Computed values

## hexagonal Ti$_2$InB$_2$ (titanium indium boride) [P$\bar{6}$m2, No. 187]
r²SCAN results
G: 127.6 GPa
E: 301 GPa

## tetragonal MgHfN$_2$ (magnesium hafnium nitride) [I4$_1$/amd, No. 141]
r²SCAN results
ΔH$_f$: -1.68 eV per atom

## orthorhombic NaBeP (sodium beryllium phosphide) [Pnma, No. 62]
a fit to the RPA's screening (on r2SCAN's bands) results
range-separation parameter μ: 1.23 Å⁻¹

## tetragonal PaTi$_2$Si$_2$C [P4/mmm, No. 123]
r²SCAN results
mass per unit volume: 6.96 g/cc
E$_{hull}$ (compound itself excluded from the hull): 29 meV/atom
cohesive energy: 6.20 eV per atom
DOS at the Fermi level: 0.83 per eV per atom